First-principles data

formula; space group; system; method; computed bandgap [eV]
Pt3NiAl6; P3m1; (11-20) surface, 8.3 Å film; DFT (PBEsol); 0.00
C6 Mo3 Nb2 Zr1; P2/m; -; DFT (PBEsol); 0.00
As1 Fe2 I1; P4mm; -; rev-vdW-DF2; 0.00
Al2GaP2As; P3m1; -; DFT (PBEsol); 1.13